{"formula": "BaF2 (barium fluoride)", "sg": "Fm-3m, cubic", "case": "cleavage fracture on (100) planes, fluorite structure, the atoms of one plane divided between the two faces, both surfaces F-terminated", "xc": "r²SCAN+rVV10 on r²SCAN geometries", "remark": "not checked against measurements; this cut was chosen for its relaxed work, and a flat one may break fewer bonds", "ideal work of separation W_sep to create two unrelaxed surfaces [J/m2]": 2.26, "rigid-block cohesive strength estimated at the separation of maximum traction in r2SCAN [GPa]": 13.1}
{"formula": "CoAl (cobalt aluminide)", "sg": "Pm-3m, cubic", "case": "cleavage fracture on (110) planes, cleavage across an interplanar gap of 1.99 Å, exposing Co and Al atoms on each side", "xc": "PBEsol on rescaled r²SCAN geometries", "remark": "not checked against measurements; alternating moments, which are left out, would lower it", "ideal work of separation W_sep to create two unrelaxed surfaces [J/m2]": 5.03, "rigid-block cohesive strength estimated at the separation of maximum traction in r2SCAN [GPa]": 35.7}
{"formula": "TiC (titanium carbide)", "sg": "Fm-3m, cubic", "case": "cleavage fracture on (210) planes, cleavage across an interplanar gap of 0.97 Å, exposing Ti and C atoms on each side", "xc": "PBEsol on rescaled r²SCAN geometries", "remark": "not checked against measurements", "ideal work of separation W_sep to create two unrelaxed surfaces [J/m2]": 6.92, "rigid-block cohesive strength estimated at the separation of maximum traction in r2SCAN [GPa]": 45.8}
{"formula": "SiO2 (silica)", "sg": "P41212, tetragonal", "case": "cleavage fracture on (101) planes, α-cristobalite structure, cut between atomic planes 0.43 Å apart, with O outermost on both sides", "xc": "PBEsol on rescaled r²SCAN geometries", "remark": "not checked against measurements", "ideal work of separation W_sep to create two unrelaxed surfaces [J/m2]": 4.45, "rigid-block cohesive strength estimated at the separation of maximum traction in r2SCAN [GPa]": 35.3}